Simulation summary

reaction Rh(EtCp)(chd)(g) → Rh(s) + chd(g) + 7/6 C6H6(g) + H2(g), chd: 1,3-cyclohexadiene by rev-vdW-DF2 (remark: this method missed its lab check, putting depositions too far uphill) => electronic energy change of the reaction, ΔE 0.26 eV, reaction free energy at 200 °C with each gas at 1 bar -1.44 eV, reaction free energy at 300 °C with each gas at 1 bar -1.73 eV, reaction free energy at 400 °C with each gas at 1 bar -2.03 eV
gas-phase ion-pair formation e⁻ + WO2(OEt)2 → WO2(OEt)⁻ + OEt⁺ (rearranged) + e⁻ by B2GP-PLYP-D3(BJ)//ωB97X-D3(BJ) (remark: not checked against measurements) => minimum energy thermochemically required for the reaction at 0 K 9.08 eV
Al(iPr-amd)Cl2* → AlCl2* + iPr-amd* on Al/Ni-terminated NiAl(110), iPr-amd: N,N'-diisopropylacetamidinate by harmonic transition-state theory on r²SCAN+rVV10//rev-vdW-DF2 (remark: the same calculation in rev-vdW-DF2 missed its lab check on barriers) => decadic logarithm of the forward rate coefficient in s⁻¹ at 200 °C 8.3, decadic logarithm of the forward rate coefficient in s⁻¹ at 300 °C 9.1, decadic logarithm of the forward rate coefficient in s⁻¹ at 400 °C 9.7, log₁₀(k_−1/s⁻¹), reverse step, per site with θ = 1 for each reacting adsorbate, T = 300 °C 8.5, log10 of the reactive sticking coefficient at 300 °C -0.8
GaN(0001), with NH2 on three in four of the top Ga atoms and NH3 on the rest, band of the scissor of NH2 bonded to Ga (the 4th highest in wavenumber of 4 such; 3 modes per cell), 1.0 nm² cell by rev-vdW-DF2 (remark: not checked against measurements; the slab has an unscreened polarization field) => infrared intensity per cell for polarization perpendicular to the surface 17 km/mol